Calculated properties

AM05 predicts that KAgO2 in Pmmm, orthorhombic (-1% biaxial strain parallel to (001)) has a hole effective mass (harmonic mean over directions) of 1.682 m₀, a strain energy per atom of 1.224 meV per atom and an average of the two in-plane principal stresses (tension taken as positive) of -1.233 GPa. LDA gives InAl2As3 in Imm2, orthorhombic (uniaxial strain ∥ [001]: +2%) a hole effective mass (harmonic mean over directions) of 0.168 m₀, a strain energy per atom of 2.046 meV per atom and a σ (uniaxial, tension positive) of 1.403 GPa. GGA-PBEsol predicts that KAu2P in I-42d, tetragonal (+0.75% biaxial strain parallel to (001)) has a hole effective mass (harmonic mean over directions) of 0.203 m₀, a strain energy per atom of 0.234 meV per atom and an average of the two in-plane principal stresses (tension taken as positive) of 0.187 GPa. TASK predicts that PbZnSSe in P63mc, hexagonal (remark: doubtful) has a hole effective mass (harmonic mean over directions) of 0.733 m₀. HSE06+D3(BJ) predicts that C6H3F3 in C2/c, monoclinic (under 4.5 GPa) (remark: doubtful) has a hole effective mass (harmonic mean over directions) of 3.599 m₀. r2SCAN+D4 gives C11H17NS3 in P1, triclinic (remark: doubtful) a hole effective mass (harmonic mean over directions) of 4.522 m₀. MGGAC gives Sc3B2N5 in I-4m2, tetragonal a hole effective mass (harmonic mean over directions) of 1.619 m₀. GGA-PBEsol predicts that vacancy-ordered double perovskite Rb2SeBr6 (uniaxial strain ∥ [111]: -2.4%) (remark: doubtful) has a hole effective mass (harmonic mean over directions) of 1.039 m₀. GGA-PBEsol gives γ-germanium(IV) nitride in Fd-3m, cubic (-0.8% biaxial strain parallel to (110)) (remark: doubtful) a hole effective mass (harmonic mean over directions) of 0.912 m₀. HLE17 gives K2S5 in C2/m (remark: doubtful) a hole effective mass (harmonic mean over directions) of 0.803 m₀. vdW-DF-C09 gives strontium peroxide in Pa-3, cubic a hole effective mass (harmonic mean over directions) of 1.535 m₀. GGA-PBEsol predicts that Tl2GeBr3Cl2I in Cm (on the lattice of Cs2GeBr3Cl2I) (remark: doubtful) has a hole effective mass (harmonic mean over directions) of 1.036 m₀. AM05 gives Ag2ReF6 in P-3m1 (remark: doubtful) a hole effective mass (harmonic mean over directions) of 5.150 m₀. r²SCAN predicts that delafossite LaCuO2 in R-3m (+1.6% biaxial strain in the (10-10) plane) (remark: doubtful) has a hole effective mass (harmonic mean over directions) of 2.236 m₀. GGA-PBEsol predicts that ruthenium tetraphosphide in C2221, orthorhombic has a hole effective mass (harmonic mean over directions) of 0.353 m₀. LDA gives CdSc2SnO6 in R3, rhombohedral a hole effective mass (harmonic mean over directions) of 1.602 m₀. optB88-vdW predicts that MgCd2Te3 in C2, monoclinic (+3% [100]/[010] shear strain) has a hole effective mass (harmonic mean over directions) of 0.387 m₀. GGA-PBEsol predicts that indium(III) fluoride in R-3c, rhombohedral (-1% biaxial strain parallel to (0001)) has a hole effective mass (harmonic mean over directions) of 2.892 m₀. r2SCAN+rVV10 predicts that C10H10Br2N2Pd in C2/m (-1% biaxial strain in the (100) plane) (remark: doubtful) has a hole effective mass (harmonic mean over directions) of 3.587 m₀. GGA-PBEsol predicts that Cs2BaO2 in P-1 has a hole effective mass (harmonic mean over directions) of 2.612 m₀. MS2 predicts that ordered Cd0.75Mg0.25S0.5Te0.5 in Pmm2, orthorhombic has a hole effective mass (harmonic mean over directions) of 0.322 m₀. r²SCAN gives CdMgSeTe in Pmn21 (on the lattice of HgMgSeTe) a hole effective mass (harmonic mean over directions) of 0.514 m₀, a G_Hill of 15.68 GPa, a Hill-averaged Young's modulus of 41.93 GPa, an isotropic Poisson ratio (VRH) of 0.337 and a longitudinal wave speed cL in a polycrystal of 3.711 km s⁻¹. Measurements on Se (trigonal, P3121) find a hole mass of 1.4 m_e (density-of-states). rev-vdW-DF2 predicts that selenium in P21, monoclinic (remark: doubtful) has a hole effective mass (harmonic mean over directions) of 0.458 m₀. OFR2 gives CsK2Au3Sb2 in R-3m, rhombohedral a hole effective mass (harmonic mean over directions) of 0.409 m₀ and a median photon energy hν for optical transitions of 2.868 eV.